Simulation summary

Task: estimate the PET-OMat-S (machine-learned potential) result for Sr2CoIrIn4 in Amm2.
Answer: bulk modulus 47 GPa

Q: What does PBEsol give for ordered Mg₀.₂₅Hg₀.₇₅Se in Pm-3m?
A: The bulk modulus is 71 GPa.

Task: estimate the PBEsol result for InAlTe3 in P21/m.
Answer: bulk modulus 15 GPa

Q: What does SevenNet-l3i5 (machine-learned potential) give for BaSrCuZn in R3m?
A: The bulk modulus is 9 GPa.

Q: What does r2SCAN give for Ag₂Co₃Sn in C2/m?
A: The bulk modulus is 116 GPa.

Q: What does PET-OMat-S (machine-learned potential) give for CaNi₄O₄S₄ in C2/m (remark: doubtful: it relaxed to a cell whose proportions differ from the given one's by over 8%)?
A: The bulk modulus is 63 GPa.

Task: estimate the PBEsol result for Mo2RhCu in Pmmm.
Answer: bulk modulus 262 GPa

Q: What does PBEsol give for In7P4As3 in R3m?
A: The bulk modulus is 61 GPa.

Task: estimate the PET-OMat-S (machine-learned potential) result for Al₃AsIn₃P₅ in Cm.
Answer: bulk modulus 67 GPa

Q: What does PBEsol give for Ba2In2O5 in C2/m?
A: The bulk modulus is 78 GPa.

Task: estimate the MACE-MPA-0 (machine-learned potential) result for Au₂La₄O in I4/mmm.
Answer: bulk modulus 71 GPa

Task: estimate the PET-OMat-S (machine-learned potential) result for Ti3ReAu2 in P4/mmm.
Answer: bulk modulus 155 GPa

Task: estimate the PET-OMat-S (machine-learned potential) result for AlSbTeZn in R3m.
Answer: bulk modulus 46 GPa

Q: What does HSE06 give for Sr2CuZnN in P4/mmm?
A: The bulk modulus is 53 GPa.

Q: What does r2SCAN give for As₄Mg₂PbSn₃ in Pm?
A: The bulk modulus is 44 GPa.

Q: What does MACE-MPA-0 (machine-learned potential) give for BaIr₂Pd in R3m?
A: The bulk modulus is 76 GPa.